| compound | space group | theory | remark | net spin moment [Bohr magnetons per atom] |
|---|---|---|---|---|
| triclinic Bi₂Mg₆O₉ | P1̄, triclinic | r²SCAN+U | - | 0.00 |
| NiPt3Si4 | P21/m | r2SCAN | - | 0.00 |
| Ta2SiTe4 | P21/c | r²SCAN+rVV10 | - | 0.00 |
| monoclinic CsBiHf₂S₆ | C2/m, monoclinic | r²SCAN+rVV10 | - | 0.00 |
| Ta8CoSiSb4H2 | I422 | r2SCAN | - | 0.00 |
| orthorhombic Ta₃Be₂Si | Cmcm, orthorhombic | LDA | - | 0.00 |
| monoclinic Sc₃ON₂ | C2/m, monoclinic | r2SCAN | - | 0.00 |
| anti-Ruddlesden-Popper Sr4P2O | I4/mmm | r2SCAN | - | 0.00 |
| tetragonal La₂NH₃ | I4̄2d, tetragonal | HSE06 | - | 0.00 |
| tetragonal LiBaGaAl₂N₄ | P4₂/m, tetragonal | r²SCAN+rVV10 | - | 0.00 |
| Ac2TeS2 | P63/mmc | r²SCAN+rVV10 | - | 0.00 |
| Cs2HgSnS4 | C2/c | r²SCAN+rVV10 | - | 0.00 |
| Ba3Ti2O6(O2) | Cm | r²SCAN+U+rVV10 | - | 0.00 |
| monoclinic Li₄CdGe₂TeS₆ | Cc, monoclinic | r²SCAN+rVV10 | - | 0.00 |
| Zn4Ta2O9 | P-3c1 | HSEsol | - | 0.00 |
| rhombohedral TlYS₂ | R3̄m, rhombohedral | HSE06+D3 | - | 0.00 |
| cubic Cs₃BiS₃ | P2₁3, cubic | r²SCAN+rVV10 | - | 0.00 |
| tetragonal BiTh₂O₂ | I4/mmm, tetragonal | r2SCAN | - | 0.20 |
| trigonal NaGe₁₀MoTe₈Se₄ | P3m1, trigonal | r²SCAN+rVV10 | - | 0.12 |
| tetragonal Ru₂ZnAl₂ | I4mm, tetragonal | r2SCAN | the magnetic order is undecided | 0.09 |
| Nb3IrAl2 | P6/mmm | r2SCAN | - | 0.00 |
| monoclinic Sr₂Al₂S₅ | C2/c, monoclinic | HSE06 | - | 0.00 |
| rhombohedral ZrTaC₂ | R3̄m, rhombohedral | PBEsol | - | 0.00 |
| orthorhombic Pd₃Pb₃Bi₄ | Fmmm, orthorhombic | r²SCAN+rVV10 | - | 0.00 |